First-principles data

compound	space group	system	theory	remark	result
KNiRhCl₆	P312	neutral Kr interstitial, 27-atom cell	TM	-	total magnetization of the cell 6 μ_B; largest local spin magnetic moment μ_spin 1.541 μ_B
ScAuOSe	P21	neutral O vacancy (site 1 of 2), 32-atom cell	DD-RSH-CAM	doubtful	calculated largest E_g near the Fermi energy 1.374 eV
MoPt2-type WPt₂	-	Sb at the W position, 1 in 9	r2SCAN	-	cell parameter a 2.788 Å; lattice constant b 3.969 Å; lattice parameter c 8.336 Å; mean distance between the dopant and its 12 nearest neighbours 2.835 Å; ΔV_atom/V_atom 1.382 %
ordered SnS₁.₅Se₀.₅	C2	Sb at the S position (site 2 of 2), 1 in 18	mBJ	-	total magnetization of the cell 1 μ_B; largest local spin magnetic moment μ_spin 0.364 μ_B
V14WMo	Cmmm	-	PBEsol	-	density of states N(E) averaged over approximately E_F ± 0.4 eV 1.429 states/eV per atom
SrCa₂Al(110) surface	P4/mmm	5.3 Å film	HSE06	doubtful: it includes the strain energy of another functional's geometry	surface energy 0.47 J m-2
Ti₃N	R-3c	-	LDA	doubtful: it includes the strain energy of another functional's geometry	enthalpy of formation -1.22 eV atom⁻¹
Au₆In₂Sn	C2/m	-	PBEsol	without LO-TO splitting	maximum zone-center phonon frequency (no LO-TO splitting) 148 1/cm
In8P5As2Sb	Amm2	neutral H interstitial, 32-atom cell, from the pure elements	LDA	doubtful: it includes the strain energy of another functional's geometry	formation energy 0.58 eV
HfSeHBr	R3m	sheet, 3 layers	r2SCAN+D3(BJ)	doubtful	E_vac − E_VBM 6.40 eV
Sc₃Pd₂In₃	P-62m	-	r2SCAN	-	cell parameter a 7.448 Å; lattice parameter c 3.379 Å
CaCu₂Zn₃	P6/mmm	-	r2SCAN	-	density of states N(E) averaged over approximately E_F ± 0.4 eV 0.419 states/eV per atom
TiMnFeAl(110) surface	F-43m	6.2 Å film	r2SCAN	doubtful	density of states N(E) averaged over approximately E_F ± 0.2 eV 0.675 states/eV per atom; spin polarization near the Fermi level -23.21 %; largest local spin magnetic moment μ_spin 3.436 μ_B
MnVCo₄Sn₆	Immm	-	rMS-RPBEl	doubtful: it includes the strain energy of another functional's geometry	ΔH_mix relative to MnCo₂Sn₃ (Cmmm) and VCo₂Sn₃ (Cmmm) -3.663 meV per atom
Ca3ZnAl3Ge2	P-62m	-	HSE06	-	calculated band gap 0.00 eV
TbAu2Si2	I4/mmm	(100) surface, 6.4 Å film	PBEsol	-	calculated band gap 0.00 eV